First-principles data

At the DFT (LDA) level, O-site N (site 3 of 4) in triclinic CuRb4Si2O7 (P-1) (1 in 14) (remark: doubtful: the moment doesn't fit the electron count, so bands are partly filled on this k-mesh) shows a net spin magnetic moment per cell of 2.809 Bohr magnetons and a highest spin magnetic moment among all atomic sites of 0.754 Bohr magnetons. According to DFT-HSE06, the monoclinic Pd3Mg2As2 (010) surface (C2/m) (9.2 Å film) (remark: doubtful: it includes the strain energy of another functional's geometry) has a specific surface energy of 1.04 J/m2. At the DFT-PBEsol level, tetragonal Au4Ti (I4/m) shows a cell volume per atom of 16.5 Å³ per atom. At the DFT-PBEsol level, the rhombohedral Ca5Sr3 (11-20) surface (R-3m) (4.0 Å film) (remark: doubtful) shows a N(E) within ~0.2 eV of EF of 1.734 states/eV per atom. According to SCAN+rVV10, a neutral Rh-on-Ir antisite in Ir4Rh5 (I4/mmm) (27-atom cell) has a N(E) within ~0.4 eV of EF of 1.063 states/eV per atom. According to DFT (LDA), V4W3Cr (P4/mmm) has a N(E) within ~0.4 eV of EF of 0.916 states/eV per atom. At the r²SCAN+D3(BJ) level, P substituting for Se (next to 3 Mo) in NbMoS3Se (Cm) (1 in 6) shows a N(E) within ~0.4 eV of EF of 0.406 states/eV per atom, a spin polarisation near the Fermi level of 6.65 % and a highest spin magnetic moment among all atomic sites of 0.242 Bohr magnetons. According to r²SCAN+D3(BJ), tetragonal AlZn2SrSi (I4mm) has a N(E) within ~0.2 eV of EF of 0.216 states/eV per atom. According to HISS, the rhombohedral Ni2Fe2Mn (0001) surface (R-3m) (12.0 Å film) (remark: doubtful: the cells may be in different spin or electronic states, so their differences needn't come from the stated change) has a magnetic moment of 2.38 μB/atom. According to DFT-PBEsol, a neutral Sr vacancy in cubic AlRuSr2O6 (Fm-3m) (40-atom cell) (remark: not the ground state; doubtful: the moment doesn't fit the electron count, so bands are partly filled on this k-mesh) has a N(E) within ~0.4 eV of EF of 0.394 states/eV per atom, a spin polarisation near the Fermi level of 22.00 %, a net spin magnetic moment per cell of 7.87 Bohr magnetons and a highest spin magnetic moment among all atomic sites of 1.206 Bohr magnetons. At the DFT-HSE06 level, neutral interstitial O in orthorhombic Zn6SSe5 (Pmm2) (24-atom cell) shows a largest displacement magnitude among host-lattice atoms of 0.684 Å. At the r²SCAN+rVV10 level, N-site As (next to 1 Ga, 2 Ge and 1 Zn) in tetragonal Ga2Zn3Ge3N8 (P-4) (1 in 16) (remark: doubtful: it includes the strain energy of another functional's geometry) shows a substitution energy of 3.06 eV.